Simulation summary

Calculations on NaAg2Mg2Ga3S8 (P2) with DFT (r2SCAN) yield an enthalpy of formation of -1.0 eV per atom.

Calculations on Zr2PO2 (P-3m1) with DFT (r2SCAN) yield a shear modulus of elasticity of 87 GPa and an E of 224 GPa.

With r2SCAN+rVV10, we obtain for La3InO6 (Cmc21) an atomic volume of 16 Å³/atom.

With DFT (r2SCAN), we obtain for Co2Ni3 (P4132) an atomic volume of 11 Å³/atom.

Calculations on La2PtGe (P21/m) with DFT (r2SCAN) yield a K0 of 72 GPa.

With r2SCAN+rVV10, we obtain for LiSn2Te3(110) (P4/mmm) a vacuum work function of 5.0 eV.

Calculations on YCu8 (Immm) with DFT (r2SCAN) yield an atomic volume of 14 Å³/atom.

Calculations on MgAlSi10BO24 (P1) with DFT (r2SCAN) yield an enthalpy of formation of -2.9 eV per atom.

With RPA, on RPBE's structures, we obtain for Ir2TiAl(111) (P4/mmm) (sites: 2) an E_ads^RPA(CO) of -1.33 eV.

With r2SCAN+rVV10, we obtain for CaLa2Te4 (R-3m) a net spin moment of 0.0 μB/atom.

With DFT (r2SCAN), we obtain for Ta9Si2B9 (Cmmm) a net spin moment of 0.0 μB/atom.

With hybrid DFT (HSE06), we obtain for ordered W0.5Mo0.5O3 (P21/m) a calculated E_gap of 2.9 eV.